ωB97M-V//r2SCAN+rVV10 gives atomic F adsorbed on 4H-SiC(0001), with one H on each top Si atom (coverage of 1.02 × 10¹⁴ cm⁻²) (remark: not checked against measurements; at best metastable, as a reacted form is lower in r2SCAN+rVV10; a bond of the surface opens) an E_ad (negative values indicate attraction to the surface) of -1.86 eV and an E_ad referenced to 0.5 F2 of -1.04 eV. ωB97M(2)//PBE0-D3(BJ) predicts that the gas-phase reaction MoO2 → MoO + O (remark: not checked against measurements) has a bond dissociation energy at 298 K (as an enthalpy) of 643.9 kJ mol⁻¹. r2SCAN+rVV10 predicts that one Pb atom on a free-standing 1H-WS2 sheet with an isolated W vacancy (at its landing site) (remark: this method missed its lab check) has a d_⊥ from the sheet mid-plane of 3.04 angstrom. PBEsol + Boltzmann transport with electron-phonon scattering predicts that CsCl-type AgSc (remark: the same calculation in r2SCAN missed its lab check) has an intrinsic (phonon-limited) resistivity ρ at 295 K of 21.1 uOhm cm and a carrier mean free path of the electrons at 295 K, as the ρλ product over the electron-phonon resistivity of 4.77 nm. PBEsol with a finer k-mesh on r2SCAN+rVV10 geometries predicts that tetragonal (P4mm) KNbO3(001) sandwiched between short-circuited Pd(001) electrodes (17 cation planes thick, ending in KO, fcc Pd strained to fit the film, abrupt single-domain model) (remark: the same calculation in r2SCAN+rVV10 missed its lab check; includes any change in the interface's bonding) has a change in electron barrier height on polarisation reversal (pointing away from the electrode minus towards it) of 0.71 eV. ωB97X-D3(BJ) predicts that the transition state for the oxidative addition reaction RhCl(PF3) + NH3 → RhH(NH2)Cl(PF3) in the gas phase (on the singlet surface) has an imaginary-mode wavenumber (magnitude) of 972 cm-1 and a Σq_Hirshfeld (atoms of reactant 1) of 0.06 e. CCSD(T)//ωB97X-D3(BJ) gives the gas-phase ion-pair formation e⁻ + Mo(PH3) → Mo⁻ + PH3⁺ + e⁻ (remark: not checked against measurements; a species has a lower, rearranged form) a 0 K thermochemical threshold energy of 9.25 eV. scalar-relativistic MP2 gives an isolated pair of neutral Sr and Cs atoms (lowest electronic state found, classical scattering by the repulsive part of the potential, by centre-of-mass energy) (remark: not checked against measurements) a transport cross section at 100 eV of 6.23 Å², a transport cross section at 300 eV of 3.68 Å² and a transport cross section at 1000 eV of 1.92 Å². ωB97M-V//ωB97X-D3(BJ) gives the reaction Mo(O)H⁺(g) → MoO(g) + H⁺(g) (remark: not checked against measurements) a ΔE_diss(0 K) of 8.59 eV. hybrid DFT (HSE06) gives N on O's site in amorphous In-Ga-Zn oxide (In:Ga:Zn = 4:2:3) (at an O site originally bonded to Ga at 1.89 Å, Ga at 1.92 Å, In at 2.29 Å, In at 2.30 Å) (remark: a learned potential made the glass; not checked against measurements, and a related check on crystals missed; one site in one model) a ΔE_rxn of O vacancy filling (½N2 reference, charge 0 → -1, E_F = E_C, negative when favored) of -0.42 eV and a ΔE_rxn of O vacancy filling (½N2 reference, charge +2 → -1, E_F = E_C, negative when favored) of 0.50 eV. LC-ωPBE-D3(BJ)/SMD//B3LYP-D4 predicts that water-induced Si–O bond rupture in a low-κ organosilicate modeled as a Si(OSiH3)(CH3)2-OSiH3 cluster in aqueous solution (associative route in pure H₂O, 3 explicit waters in addition to the reactants) (remark: this method missed its lab check; the change with temperature is unreliable) has a log10 of the Eyring rate constant per bond (s⁻¹) in pure water at 80 °C of -8.1 and a log10 of the Eyring rate constant per bond (s⁻¹) in pure water at 160 °C of -5.9. rev-vdW-DF2 gives adsorbed CHC(O)CO on Cu(111) (remark: this method missed its lab check) a formation energy relative to CH4(g), H2O(g) and H2(g) of 6.28 eV. PBEsol on r2SCAN+rVV10 geometries gives a Pca2_1 Hf0.5Zr0.5O2(111) ferroelectric capacitor with Au(111) electrodes under short-circuit boundary conditions (6-cation-layer film, cation-ordered, fcc Au electrodes strained to the film's lattice, monodomain, sharp interfaces, polarization referenced to the cubic fluorite phase) (remark: the same calculation in HSE06 missed its lab check; the electrode is strained by up to 7.2%; an electrode reconstructed) a Φ_n (P pointing away from the interface) of 2.25 eV, a Schottky barrier for electrons Φ_Bn (P toward the contact) of 1.91 eV, a hole Schottky barrier height with polarization pointing away from the interface of 1.78 eV and a Φ_p (P pointing toward the interface) of 2.12 eV. rev-vdW-DF2//r2SCAN+rVV10 gives the reaction O-[C6H15Si]* + MoO2Cl2 → O-MoOCl2(O[C6H15Si])* at a full inhibitor layer of butyl(dimethylamino)dimethylsilane (bound by SiMe2(nBu)(NMe2) + H* → SiC6H15* + C2H7N; 2.7 per nm²), less one molecule per cell, on amorphous Al2O3 with 7.2 OH per 100 Å² of surface (1.11 nm² surface unit cell) (remark: not checked against measurements; an unconfirmed saddle; one patch of a glass that a learned potential made; the reference layer relaxed to a lower form; the slab has a lower form) an apparent activation energy relative to the separated reactants of 0.38 eV and an activation barrier from the adsorbed state of 1.12 eV. scalar-relativistic PBE0 predicts that an isolated system of two neutral tellurium atoms (zero of energy at infinitely separated atoms, lowest electronic state obtained) (remark: not checked against measurements) has an interatomic potential energy U(r) at r = 2.4 Å of -2.840 eV. r2SCAN + Landauer transport predicts that Si at the (10-12)[1-210] symmetric tilt grain boundary in hcp Ru (substituting for Ru, 1.46 solute atoms per nm²) (remark: this method missed its lab check on pure metals' clean boundaries; may not be converged) has an impurity-induced excess boundary resistance (resistance × area) of 0.006 fΩ m², a specific resistance (resistance × area) of 0.550 fΩ m², a mean electron reflectance of 48.9 % and a G/A (Landauer) of 0.8899 ×10¹⁵ S/m². r2SCAN+rVV10 predicts that a gain peak (mostly the scissor of NH2 bonded to Si) in the infrared difference spectrum (after less before, reacting groups only, field normal to the surface, 20 cm-1 line width) of the step N-H* + HfCl4 → N-HfCl3* + HCl on (101) facet of SiO2 (α-cristobalite) terminated by NH2 at an areal density of 4.9 nm⁻² (1.6 nm² supercell) (remark: not checked against measurements; one of several forms of this termination; the product may have lower forms) has an IR band strength gained per cell, quoted for a single line with the same peak height of 46 km/mol. HISS + transition-state theory with r2SCAN prefactors predicts that oxygen vacancy (V_O) in amorphous indium gallium zinc oxide with In:Ga:Zn = 5:1:3 (168-atom cell, configuration 6) (remark: a learned potential made the glass; not checked against measurements) has a log10 D (cm²/s) at 100 °C, q = +2 of -20.7, a log10 D (cm²/s) at 200 °C, q = +2 of -16.2, a log10 D (cm²/s) at 300 °C, q = +2 of -13.3 and a log10 D (cm²/s) at 400 °C, q = +2 of -11.3. r2SCAN-D4/SMD//B3LYP-D4 gives the wet-etch step in which aqueous F⁻ together with NH4⁺ breaks the Si-O bond of Si(OSiH3)F2-OSiH3 (cluster model for SiO2) (explicit solvation by 3 extra waters, 1 molar etchant in preassociated form, associative channel) (remark: this method missed its lab check) a relative Gibbs energy of the pre-reactive complex (25 °C, separated reactants as zero) of 14.0 kJ mol⁻¹, a G(first intermediate, adduct) − G(separated reactants) at 25 °C of -6.8 kJ mol⁻¹, a Gibbs free energy change ΔG on going from the separated reactants to the second TS (Si–O bond formation) at 25 °C of 18.1 kJ mol⁻¹, a relative Gibbs energy of the adduct INT2 (25 °C, separated reactants as zero) of 3.3 kJ mol⁻¹, a Gibbs energy ΔG of transition state 3 (involving 3 hydrogen transfers) at 25 °C referenced to the reactants at infinite separation of 28.8 kJ mol⁻¹ and a Gibbs free energy of the third intermediate (adduct) relative to the separated reactants at 25 °C of 27.6 kJ mol⁻¹. PBEsol ΔSCF on r2SCAN geometries predicts that a W atom (bonded to 1 O at 2.16 Å and 10 W at 2.73 to 3.28 Å; bonded to the added O; 3.1 Å into the electrode from the electrode's outer plane that the polarization points towards) at interstitial O (3.0 Å into the electrode from the electrode's outer plane that the polarization points towards) in a stack of W(001)/Hf0.5Zr0.5O2 (orthorhombic)/W(001) + 6.0 O/nm² (remark: atoms' shifts narrowly missed their lab check; one small model of the interface; the stack has a lower, rebuilt form) has a W 4f7/2 CEBE (zero at E_F, scale calibrated to one measured line) of 31.39 eV, a ΔE_B(W 4f) relative to the electrode-interior average without the defect of 0.34 eV, a W 4f binding energy shift due to initial-state effects, relative to the line averaged over the electrode interior before the defect is introduced of 0.41 eV and a final-state (FS) part of the tungsten 4f photoemission shift from the average line inside the electrode before the defect is introduced of -0.07 eV. transition-state theory on r2SCAN+rVV10 gives the reaction [C4H9S]* + Ru(tmm)(CO)3 → [C4H9S]Ru(tmm)(CO)2* + CO (Ru(tmm)(CO)3 = tricarbonyl(trimethylenemethane)ruthenium) at a full inhibitor layer of butanethiol (bound by BuSH → C4H9S* + ½ H2; 5.4 per nm²) on bare Pt(111) (1.67 nm² cell, gas at 10 Pa) (remark: not checked against measurements; from a constrained structure, not a true saddle; the final products' energy is unknown; with estimated vibrations) a log10 of net reaction events per site per second at 150 °C, disregarding competing reactions of -56.3, a log10 of net reaction events per site per second at 250 °C, disregarding competing reactions of -45.9 and a log10 of net reaction events per site per second at 350 °C, disregarding competing reactions of -38.8. r2SCAN+rVV10 predicts that rearranged bare monoclinic HfO2(001) after replacement of 2.8 O/nm² with 2 Cl each (surface unit cell of 1.05 nm²) (remark: a rebuilt layer, which a real surface needn't reach) has a ΔE_vac vs. the unmodified surface (referenced to the potential deep in the slab) of 0.10 eV. r2SCAN+rVV10 gives the etch step (*Si)2(*SiH)Si(NH2) + HF(g) + H2O(g) → (*Si)2(*SiH)SiF + H2O(g) + NH3(g) (HF replacing NH2, with H2O as the proton's relay) on (2×1)-reconstructed Si(100) surface with one NH2/H pair on every dimer and all NH2 on the same side of the row (1.18 nm² supercell) (remark: its k-points omit Γ, so the gap may be too wide) an E_HOMO (slab, before reaction, vs. vacuum) of -4.54 eV, a vacuum-aligned LUMO level of the starting slab of -3.02 eV, a slab HOMO energy vs. vacuum after reaction, with any gas-phase product removed of -4.74 eV and a lowest unoccupied orbital energy ε_LUMO of the slab relative to E_vac (post-step, any volatile product removed) of -3.20 eV. CCSD(T)//ωB97X-D3(BJ) gives the SbH + Cl⁻ channel of DEA to gaseous SbHCl (remark: not checked against measurements) a 0 K thermochemical threshold energy of -0.47 eV.